m-hafnia, v_O-Nb_Hf, charge +2, spin 1/2, on the O site with 3 Hf at a mean 2.08 Å, about C1 symmetry, nucleus: Nb with 6 O at 1.92 to 2.24 Å, part of the defect and with the most spin by PBEsol on HSE06 geometries (remark: transition-metal guests' couplings missed their lab check; the orbital term is left out, and may be large) → dipolar ⁹³Nb hyperfine coupling T (A∥ = A_iso + 2T) 52.2 MHz
monoclinic zirconium dioxide [P21/c], F_i-Nb_Zr, charge -1, spin 1/2, about C1 symmetry, nucleus: Nb with 7 O at 1.97 to 2.39 Å, part of the defect and with the most spin by PBEsol on HSE06 geometries (remark: transition-metal guests' couplings missed their lab check; the orbital term is left out, and may be large) → dipolar ⁹³Nb hyperfine coupling T (A∥ = A_iso + 2T) -84.8 MHz